{"compound": "hafnium(II) oxide", "space_group": "#189", "method": "LDA", "density of states N(E) averaged over approximately E_F ± 0.4 eV [states/eV per atom]": 0.062}
{"compound": "Mg2LaInSi", "space_group": "I4mm", "method": "r²SCAN", "lattice parameter a [Å]": 4.460, "unit-cell parameter c [Å]": 12.02}
{"compound": "Pd12TeSeS2", "space_group": "Imm2", "method": "HSE06", "theoretical VBM–CBM gap [eV]": 0.0}
{"compound": "MgYSn₂", "space_group": "#121", "system": "neutral missing tin atom (VSn) (10-fold site), 32-atom cell", "method": "r²SCAN", "average displacement of first-nearest-neighbor atoms away from the defect site [Å]": 0.002, "max. displacement of host atoms [Å]": 0.144}